WF2 adsorbed on Si-terminated tetragonal WSi2(112)
functional: rev-vdW-DF2
remark: some starts fell apart, so it may be short-lived
shortest W–Si bond length between adsorbate and surface: 2.50 angstrom
shortest bond from adsorbate W to surface W: 3.29 angstrom
d(W–F) in the adsorbate: 1.93 angstrom